Calculated properties

compound; space group; functional; remark; result
karrooite (MgTi2O5); Cmcm; GGA-PBEsol; -; hole effective mass m_h* harmonically averaged over directions 1.044 m₀
Pb3F4Br2; P-3m1; r2SCAN meta-GGA; doubtful: two programs disagree under PBEsol; "hole effective mass m_h* harmonically averaged over directions 4.018 m₀; Poisson's ratio ν_H in the Hill approximation 0.309"